{"compound": "ScMg2CSb", "space_group": "P4/mmm", "method": "r2SCAN", "unscreened intraband plasma energy [eV]": 2.20, "minimum unscreened plasma energy over polarizations [eV]": 1.75, "lowest-energy plasmon [eV]": 15.35, "total solar absorptance of an opaque surface [%]": 57, "fraction of daylight transmitted by a 10-nm-thick film [%]": 24, "hyperbolic spectral bandwidth Δ(ħω) [eV]": 0.00}
{"compound": "CaAg5In7", "space_group": "Imm2", "method": "r2SCAN", "unscreened intraband plasma energy [eV]": 4.88, "lowest-energy plasmon [eV]": 10.61, "plasmonic FOM (−Re ε/Im ε) at 633 nm": 0.92, "total solar absorptance of an opaque surface [%]": 24, "fraction of daylight transmitted by a 10-nm-thick film [%]": 17, "hyperbolic spectral bandwidth Δ(ħω) [eV]": 0.00}
{"compound": "Sr2Mg4AlSn3", "space_group": "P-4m2", "method": "r2SCAN", "unscreened intraband plasma energy [eV]": 3.85, "minimum unscreened plasma energy over polarizations [eV]": 0.81, "lowest-energy plasmon [eV]": 11.67, "total solar absorptance of an opaque surface [%]": 49, "fraction of daylight transmitted by a 10-nm-thick film [%]": 22, "hyperbolic spectral bandwidth Δ(ħω) [eV]": 0.66}
{"compound": "YPt5Si2", "space_group": "Immm", "method": "r2SCAN", "unscreened intraband plasma energy [eV]": 3.62, "minimum unscreened plasma energy over polarizations [eV]": 3.17, "lowest-energy plasmon [eV]": 17.67, "total solar absorptance of an opaque surface [%]": 44, "fraction of daylight transmitted by a 10-nm-thick film [%]": 24, "hyperbolic spectral bandwidth Δ(ħω) [eV]": 0.00}